Within r²SCAN, SrNi3Si2 [P63/mmc] is found to have a stiffness matrix element C11 of 208 GPa, a stiffness matrix element C12 of 126 GPa, a stiffness matrix element C13 of 44.6 GPa, a stiffness matrix element C33 of 170 GPa and a stiffness matrix element C44 of 43.9 GPa.

Within r²SCAN, SrMg4Al [Pmma] is found to have a stiffness matrix element C11 of 46.1 GPa, a stiffness matrix element C12 of 27.2 GPa, a stiffness matrix element C13 of 19.4 GPa, a stiffness matrix element C22 of 74.4 GPa, a stiffness matrix element C23 of 13.9 GPa and a stiffness matrix element C33 of 67.8 GPa.

Cu2CdGeSe4 [Pmn2_1] was studied in r²SCAN, where its stiffness matrix element C44 equals 20.2 GPa, its stiffness matrix element C55 equals 21.5 GPa and its stiffness matrix element C66 equals 23.5 GPa.

Within r²SCAN, Sr2YZrO6 [P21/c] is found to have a stiffness matrix element C46 of 3.9 GPa.

Y2FeRuO7 [Imma] was studied in r²SCAN+U, where its stiffness matrix element C44 equals 85.4 GPa, its stiffness matrix element C55 equals 100 GPa and its stiffness matrix element C66 equals 101 GPa.

Within r²SCAN, La3Ge4Si2 [C2/m] (remark: elastically unstable) is found to have a stiffness matrix element C46 of 23.6 GPa.

Y2Co2Zn [C2/c] was studied in r²SCAN, where its stiffness matrix element C44 equals 31.8 GPa, its stiffness matrix element C55 equals 37.8 GPa, its stiffness matrix element C66 equals 33.8 GPa, its stiffness matrix element C15 equals -17.1 GPa, its stiffness matrix element C25 equals -0.4 GPa and its stiffness matrix element C35 equals 1.9 GPa.

Within r²SCAN, Mg5InSn6 [Immm] is found to have a stiffness matrix element C44 of 14.9 GPa, a stiffness matrix element C55 of 11.2 GPa and a stiffness matrix element C66 of 7.3 GPa.